Simulation summary

Within Boltzmann equation in PET-MAD, on a structure that the potential relaxed and DFT didn't, AlMg2AgTe4 (I-42m) (temperature: 300) is found to have an orientationally averaged κ_ph at room temperature from the BTE with MLIP force constants of 3.52 W/(m·K), a lattice thermal conductivity along the most conductive direction at room temperature from the Boltzmann transport equation with a machine-learned potential of 3.55 W/(m·K), a min. principal κ_L (300 K, BTE, MLIP) of 3.45 W/(m·K), a ratio of maximum to minimum directional lattice thermal conductivity at room temperature from the Boltzmann transport equation with a machine learning interatomic potential of 1.03, an average isotopically pure lattice thermal conductivity at room temperature (BTE, machine-learning potential) of 3.57 W/(m·K) and an average fractional linewidth Γ/ω at room temperature from the phonon BTE with an ML potential of 1.25 %.
Within Boltzmann equation in PET-MAD, on a structure that the potential relaxed and DFT didn't, Ga4Al2O9 (C2/m) (temperature: 300) is found to have an orientationally averaged κ_ph at room temperature from the BTE with MLIP force constants of 14.48 W/(m·K), an average isotopically pure lattice thermal conductivity at room temperature (BTE, machine-learning potential) of 14.63 W/(m·K), an average fractional linewidth Γ/ω at room temperature from the phonon BTE with an ML potential of 1.08 %, an off-diagonal share of the lattice thermal conductivity at room temperature in an MLIP-based BTE calculation of 3.55 %, a MLIP-BTE ratio of four-phonon to total scattering for heat-conducting modes at room temperature of 3.9 % and a MLIP-BTE mean free path Λ_50 at 50% thermal conductivity accumulation at room temperature of 81.4 nm.
Within Boltzmann equation in PET-MAD, on a structure that the potential relaxed and DFT didn't, stannite Cu2ZnGeS4 (I-42m) (temperature: 300) is found to have an orientationally averaged κ_ph at room temperature from the BTE with MLIP force constants of 7.50 W/(m·K), a lattice thermal conductivity along the most conductive direction at room temperature from the Boltzmann transport equation with a machine-learned potential of 7.60 W/(m·K), a min. principal κ_L (300 K, BTE, MLIP) of 7.30 W/(m·K), a ratio of maximum to minimum directional lattice thermal conductivity at room temperature from the Boltzmann transport equation with a machine learning interatomic potential of 1.04, an average isotopically pure lattice thermal conductivity at room temperature (BTE, machine-learning potential) of 7.58 W/(m·K) and an average fractional linewidth Γ/ω at room temperature from the phonon BTE with an ML potential of 2.76 %.
In3CuSb2Te2 (P-4m2) (temperature: 300) was studied in Boltzmann equation in PET-MAD, on a structure that the potential relaxed and DFT didn't, where its orientationally averaged κ_ph at room temperature from the BTE with MLIP force constants equals 8.27 W/(m·K), its lattice thermal conductivity along the most conductive direction at room temperature from the Boltzmann transport equation with a machine-learned potential equals 8.77 W/(m·K), its min. principal κ_L (300 K, BTE, MLIP) equals 7.29 W/(m·K), its ratio of maximum to minimum directional lattice thermal conductivity at room temperature from the Boltzmann transport equation with a machine learning interatomic potential equals 1.20, its average isotopically pure lattice thermal conductivity at room temperature (BTE, machine-learning potential) equals 8.35 W/(m·K) and its average fractional linewidth Γ/ω at room temperature from the phonon BTE with an ML potential equals 1.18 %.